Simulation summary

According to ωB97M-V/SMD//B3LYP-D4, the third transition state in the aqueous cleavage of the Zn-O bond of Zn(OH)(H2O)2-OSn(OH)3 (a cluster model of an oxide of In, Ga, Zn or Sn, such as IGZO or ITO) by H2O2 (keeping its O-O bond) (3 further explicit waters, etchant at 1 mol/L, a path on which the metal first binds the new group; at this point: Zn-O breaks) has a Wiberg bond index of the Zn–O bond to the leaving group of 0.03, a charge of the central Zn in Knizia's intrinsic atomic orbital scheme of 1.56 e and an IAO atomic charge on the departing O atom of -0.92 e.